interstitial H in amorphous In-W oxide (In:W = 5:1), mean over sites / HISS (remark: a learned potential made the glass; not checked against measurements; leaves out levels buried in the valence band, so may be too shallow) / filled Kohn-Sham defect level relative to the conduction band minimum, charge -1, as a hydroxyl beside two trapped electrons: -1.87 eV
O-site vacancy in 1:1 In:Sn amorphous oxide (cation atomic ratio), avg. over sites / DD-PBE0 (remark: a learned potential made the glass; leaves out levels buried in the valence band, so may be too shallow; some of its traps are shallow in r2SCAN, and may ionise in a larger cell) / ε_def − E_CBM (occupied Kohn-Sham level), q = 0: -1.63 eV
H interstitial in amorphous Sn-Zn-O (Sn:Zn = 2:1), avg. over sites / HSE06 hybrid DFT (remark: a learned potential made the glass; not checked against measurements; leaves out levels buried in the valence band, so may be too shallow; some of its traps are shallow in r2SCAN, and may ionise in a larger cell) / filled Kohn-Sham defect level relative to the conduction band minimum, charge -1, as a hydroxyl beside two trapped electrons: -0.94 eV
H-occupied O vacancy in amorphous In-La oxide with In:La = 5:1, avg. over sites / DD-PBE0 (remark: a learned potential made the glass; not checked against measurements; leaves out levels buried in the valence band, so may be too shallow; some of its traps are shallow in r2SCAN, and may ionise in a larger cell) / ε_def − E_CBM (occupied Kohn-Sham level), q = -1: -1.53 eV